Q: What does r²SCAN give for NiMgCa2Ba (P4/mmm)?
A: The C_abs/V of a small sphere in water (400–700 nm) is 32 μm²/μm³ and the C_abs/V of a small sphere in water (700–1350 nm) is 7.5 μm²/μm³.

Task: estimate the r²SCAN result for CrYOTe2 (C2/m).
Answer: occupation n_5s per Te atom 1.8, occupied Te 5s band center relative to the Fermi level -11.47 eV, occupation n_5p per Te atom 4.5 and occupied Te 5p band center relative to the Fermi level -3.00 eV

Task: estimate the r2SCAN+rVV10 result for UAg2Tl2Se4 (C2/m).
Answer: size of the spin moment per uranium atom with spin-orbit interaction included 1.85 μ_B

Q: What does r²SCAN give for Zn12Ag5Y2 (R-3m)?
A: The E_form is -0.21 eV atom⁻¹.

Q: What does r2SCAN+rVV10 shifted to the HSE06 gap give for PdBaH2Cl8 (P-1)?
A: The calculated optical absorption onset relative to Eg is 0.08 eV, the E_onset (direct absorption, α = 10/μm) is 3.02 eV, the α at 589 nm (direct transitions only) is 0.00 per μm and the limiting efficiency of a 0.5-micrometre-thick solar cell based on the direct absorption spectrum is 10.1 %.

Task: estimate the r²SCAN result for Rh2Ni2La3As4 (P-3m1).
Answer: calculated energy band gap 0.00 eV

Task: estimate the r2SCAN+rVV10 result for Np2LiNa3Se6 (C2/m).
Answer: electron effective mass along the a axis 49 m_e

Q: What does r2SCAN+U give for CrLa2CaO6 (P-1)?
A: The 44 component of the elastic stiffness tensor in Voigt notation is 83.3 GPa, the 55 component of the elastic stiffness tensor in Voigt notation is 74.1 GPa, the 66 component of the elastic stiffness tensor in Voigt notation is 65.7 GPa, the 14 component of the elastic stiffness tensor in Voigt notation is 12.0 GPa, the 15 component of the elastic stiffness tensor in Voigt notation is -18.9 GPa and the 16 component of the elastic stiffness tensor in Voigt notation is 35.5 GPa.

Task: estimate the r2SCAN+rVV10 result for Ba4AsPCl2 (P2/m).
Answer: cell volume per atom 35.3 Å³ per atom

Q: What does r²SCAN give for Mo3Sb7 (Im-3m)?
A: The E_form is 0.00 eV atom⁻¹.

Q: What does r²SCAN give for AgBiOS (Pcca)?
A: The abs(CQ) for S is 9.73 MHz and the maximum sulfur nuclear quadrupole resonance (NQR) frequency is 5.39 MHz.

Q: What does r2SCAN+U give for MnYF5 (C2/c)?
A: The conduction-band effective mass is 0.65 m_e.